Computed values

Calculations on strontium hafnium sulfide (Sr2HfS4) (Pbam) with the study of doping limits (r²SCAN+rVV10, against HSE06's band edges) yield a p-type pinning level E_pin − E_VBM of 0.36 eV.
Calculations on barium copper thorium telluride (Ba2Cu2ThTe5) (C2/m) with the study of doping limits (r²SCAN+rVV10, against HSE06's band edges) yield a p-type pinning level E_pin − E_VBM of -0.18 eV and an n-type doping limit (E_CBM − E_F) of -0.097 eV.
With the study of doping limits (r²SCAN, against HSE06's band edges), we obtain for lanthanum hafnium oxide pyrochlore a p-type pinning level E_pin − E_VBM of 1.18 eV and an n-type doping limit (E_CBM − E_F) of 0.80 eV.
Calculations on orthorhombic barium indium oxide with the study of doping limits (r²SCAN, against HSE06's band edges) yield a p-type pinning level E_pin − E_VBM of 0.23 eV and an n-type doping limit (E_CBM − E_F) of -0.33 eV.